Calculations on the (11-20) surface of TiMo2RuN4 [P-3m1] (4.3 Å film) with DFT (PBEsol) yield a DOS within ~0.2 eV of E_F of 0.586 states/eV per atom. Calculations on the Ta3C2(10-11) surface [No. 167] (9.0 Å film) with DFT-LDA yield a computed band gap of 0.00 eV. With DFT (PBEsol), we obtain for a neutral Zn vacancy (site 3 of 8) in Zn8S5SeTe2 [P3m1] (48-atom cell) an average outward movement of the atoms coordinating the defect site of -0.139 Å and a largest displacement of a host atom of 0.258 Å. Calculations on the TaFeB4(11-20) surface [No. 191] (6.2 Å film) with DFT (r2SCAN) (remark: doubtful: the cells may be in different spin or electronic states, so their differences needn't come from the stated change) yield an E_vac − E_F of 4.86 eV. Calculations on Mg4MnPd5 [No. 123] with DFT (PBEsol) (remark: not the ground state) yield a wavenumber of the lowest-lying optical phonon at the Brillouin zone centre (negative if imaginary) of 56.75 cm^-1. With hybrid DFT (HSE06), we obtain for In substituting for Zn (next to 12 Zn) in TaZn7 [Fm-3m] (1 in 28) a substitution energy of 0.35 eV. With DFT (r2SCAN), we obtain for Ca6Mg2O [No. 225] a cell length a of 10.24 Å, a density of 1.886 g/cm3, an avg. NN distance r_NN of 2.720 Å and a shortest interatomic contact of 2.462 Å. Calculations on a potassium-on-bismuth substitution (K_Bi) in rhombohedral bismuth ferrite [No. 161] (1 in 8) with rev-vdW-DF2 (remark: doubtful: it includes the strain energy of another functional's geometry) yield a substitution energy of -0.41 eV. Calculations on Mg3La4Co2 [P2/m] with DFT (PBEsol) yield an atomic volume of 25.8 A^3/atom. With DFT (r2SCAN), we obtain for the L12 Pt3Al(311) surface (7.0 Å film) an E_vac − E_F of 5.13 eV. Calculations on ZrMnRh2 [No. 225] with DFT (r2SCAN) yield a DOS within ~0.4 eV of E_F of 0.373 states/eV per atom, a spin polarisation in the vicinity of the Fermi level of 4.91 % and a highest spin magnetic moment among all atomic sites of 4.201 Bohr magnetons. Calculations on indium monosulfide [No. 166] with r²SCAN+D3(BJ) yield an electron band mass of 0.18 mₑ. As measured, InS (orthorhombic, Pnnm) has an electron mass of 0.4 m_e. Calculations on the Ti4NbGe3(101) surface [No. 140] (9.0 Å film) with DFT (r2SCAN) yield a surface energy γ of 1.85 J/m2. Calculations on the Zr3Ru2Si4(010) surface [No. 12] (4.0 Å film) with HSE12 (remark: doubtful: it includes the strain energy of another functional's geometry) yield a surface energy γ of 2.21 J/m2. With HSEsol+SOC, we obtain for ScBiO3 [No. 14] a computed minimum direct band gap of 3.767 eV. With DD-RSH-CAM, we obtain for a neutral missing selenium atom (V_Se) (site 3 of 3) in Zn4SSe3 [No. 156] (32-atom cell) a computed largest eigenvalue gap in the neighborhood of the Fermi level of 2.518 eV and a computed gap between the highest occupied and lowest unoccupied levels of 2.518 eV. Calculations on Mn3V9Si4 [Pm-3m] with DFT (PBEsol) yield a computed band gap of 0.00 eV. With DFT (PBEsol), we obtain for the Ti2PtAl3(10-10) surface [No. 194] (13.4 Å film) an avg. NN distance r_NN of 2.615 Å, a film thickness (nucleus to nucleus) of 12.21 Å and a shortest interatomic contact of 2.417 Å. Calculations on the PdSnS(010) surface [No. 29] (12.2 Å film) with DFT (r2SCAN) (remark: doubtful: this method may have relaxed the cell to another structure than the given one) yield a surface energy γ of 0.87 J/m2. With hybrid DFT (HSE06), we obtain for Sn substituting for Te in AgAlTe2 [I-42d] (1 in 16) (remark: doubtful: it includes the strain energy of another functional's geometry) a substitution energy of 2.47 eV. Calculations on Zr2Ti5N7 [No. 139] with r²SCAN+SOC yield a DOS within ~0.4 eV of E_F of 0.398 states/eV per atom. Calculations on Zr2Mo3WO16 [P1] with hybrid DFT (HSE06) (remark: doubtful: it includes the strain energy of another functional's geometry) yield an enthalpy of mixing ΔH_mix from the C2/c end members ZrMo2O8 and ZrW2O8 of 0.220 meV atom⁻¹. With hybrid DFT (HSE06), we obtain for Ga5AlN6 [No. 25] a computed largest eigenvalue gap in the neighborhood of the Fermi level of 3.308 eV and a computed gap between the highest occupied and lowest unoccupied levels of 3.308 eV. Calculations on an iridium-on-indium substitution (Ir_In) in tetragonal silver indium selenide (1 in 10) with hybrid DFT (HSE06) (remark: doubtful: the run may have ended in a false, metastable or unconverged electronic or spin state) yield a substitution energy of 4.01 eV. With PBEsol+D3(BJ), we obtain for a neutral lithium interstitial (Li_i) in Be3CdZn3S7 [No. 160] (42-atom cell) (remark: doubtful) a total spin magnetic moment of the cell of 0.000 Bohr magnetons and a highest spin magnetic moment among all atomic sites of 0.000 Bohr magnetons. Calculations on MnFePt2Ni2 [No. 1] with HISS yield a DOS within ~0.4 eV of E_F of 0.282 states/eV per atom, a spin polarisation in the vicinity of the Fermi level of 6.65 % and a highest spin magnetic moment among all atomic sites of 4.213 Bohr magnetons. Calculations on VFe4AlSi2 [No. 166] with hybrid DFT (HSE06) yield a computed minimum direct band gap of 1.703 eV. Calculations on the Mg2SeTe(10-10) surface [No. 166] (10.4 Å film) with DFT-LDA (remark: doubtful: it includes the strain energy of another functional's geometry) yield a surface energy γ of 0.93 J/m2. Calculations on a (10-10)-oriented slab of Ca3IrAl3Si2 (about 12 Å thick (on the ordered crystal's own axes), with Sr for the outermost Ca) with HSEsol+SOC yield a computed band gap of 0.00 eV. Calculations on the Mn2Co2SiGe(11-20) surface [No. 187] (4.0 Å film) with hybrid DFT (HSE06) yield a computed band gap of 0.00 eV. Calculations on a neutral missing nitrogen atom (V_N) (next to 3 In, 2 Sc and 1 Y) in YSc4In3N8 [No. 10] (32-atom cell, from the pure elements) with DFT (PBEsol) yield an energy of formation of 2.32 eV. Calculations on a neutral As vacancy in B4P2AsSb [R3m] (72-atom cell) with DFT (r2SCAN) yield a total spin magnetic moment of the cell of 1 Bohr magnetons and a highest spin magnetic moment among all atomic sites of 0.260 Bohr magnetons.